Calculated properties

Calculations on MgHg₂Te₃ (space group P3m1) with r2SCAN+rVV10 yield a cell volume per atom of 34.3 A^3/atom.
With HSE06 hybrid DFT, we obtain for LaEuZnTaO6 (space group Pc) a calculated band gap Eg of 2.12 eV.
Calculations on Dy₄Cu₆S₉ (space group P-3m1) with r2SCAN meta-GGA yield an E_f of -1.39 eV/atom.
With r2SCAN meta-GGA, we obtain for a (110)-oriented Pd₅RhTe₄ surface (space group C2) (remark: on the PdRhTe2 side of (110), S next to Rh, H to Pd and Rh) an energy of dissociatively adsorbed H₂S with adjacent fragments, using the r²SCAN functional of -0.68 eV.
Calculations on Y₂O₃ (space group P4₂/nmc) with r2SCAN meta-GGA yield an E_f of -3.71 eV/atom. Experimentally, Y2O3 (Ia-3) has a formation enthalpy of -1905.3 kJ/mol (298 K).
With r2SCAN meta-GGA, we obtain for a (102)-oriented Li₂₃N₈H surface (space group Pmn2₁) a surface energy γ of 0.77 J m⁻².
With r2SCAN meta-GGA, we obtain for a dilute O impurity in LuScC (space group R3) a ΔH_sol(O on C site) of -6.87 eV, an E_sol(O_C) at the solubility limit of -0.02 eV and an O_C defect relaxation volume ΔV_rel of -4.3 Å^3.
With r2SCAN meta-GGA, we obtain for Hf₄Zr₂Sn₃N₄ (space group Pmm2) an E_f of -1.25 eV/atom.
Calculations on Cu₉Mg₄Cd₂Sb₃O₁₈ (space group C2/m) with r2SCAN+rVV10 yield an E_f of -1.51 eV/atom.
With r2SCAN meta-GGA, we obtain for ScFe (space group Pm-3m) an E_f of 0.11 eV/atom.
Calculations on B₂S₃ (space group Cc) with r2SCAN meta-GGA yield a modulus of rigidity of 74 GPa and a tensile modulus of 172 GPa.
Calculations on RhPdIn2 (space group Fm-3m) with r2SCAN+rVV10 yield a cell volume per atom of 16.7 A^3/atom.
Calculations on SrLaGa3O7 (space group Cmm2) with r2SCAN meta-GGA yield a magnetic moment of 0.00 μB per atom.
Calculations on a (10-14)-oriented PbZn(BO₃)₂ surface (space group R-3) (atoms: relaxed in HSE06) with HSE06, as a correction to r2SCAN+rVV10 yield an ionization energy (HSE06) of 8.57 eV and an electron affinity χ calculated with HSE06 of 5.56 eV.
Calculations on Li₂TeO₄ (space group Pbcn) with r2SCAN+rVV10 yield an electron effective mass for density of states calculations of 0.63 m_0, a m*_DOS,h of 3.48 m_0, a minimum energy separation to the next conduction band for states near the CBM of 0.72 eV, a minimum directional electron effective mass of 0.53 m_0, an electron effective mass in the heaviest direction of 0.96 m_0 and a splitting between the spin-up and spin-down conduction band minima of 0.00 eV.
Calculations on Cs₃BiS₃ (space group P2₁3) with r2SCAN+rVV10 yield a cell volume per atom of 38.1 A^3/atom.